Calculated properties

Crystal, Method, Remark, Result
single Co adatom at an A step (with a square microfacet) of Ag(111), r2SCAN+rVV10, this method missed its lab check on barriers, "hopping barrier on the upper terrace 0.063 eV; hopping barrier along the step's foot 0.391 eV; barrier for descending the step by a hop, from its upper edge 0.544 eV; Ehrlich-Schwoebel barrier by a hop (descent saddle less terrace saddle) 0.488 eV; barrier for descending the step by exchange, from its upper edge 0.223 eV; Ehrlich-Schwoebel barrier by exchange (descent saddle less terrace saddle) 0.167 eV"
isolated In atom adsorbed at the B-type ledge of Hf(0001) (triangular microfacet geometry), RPBE, the same calculation in r2SCAN+rVV10 missed its lab check on barriers, "hopping barrier on the upper terrace 0.183 eV; barrier for descending the step by a hop, from its upper edge 0.701 eV; Ehrlich-Schwoebel barrier by a hop (descent saddle less terrace saddle) 0.558 eV; barrier for descending the step by exchange, from its upper edge 0.464 eV; Ehrlich-Schwoebel barrier by exchange (descent saddle less terrace saddle) 0.320 eV"